Q: What does GGA-PBEsol give for Cu at the Σ9 (114)[1-10] symmetric tilt grain boundary in fcc Ir (one solute atom per 1.25 nm²) (remark: the same calculation in r2SCAN missed its lab check)?
A: The solute binding energy at the most stable site relative to a substitutional site in bulk Ir, negative if bound is -0.49 eV.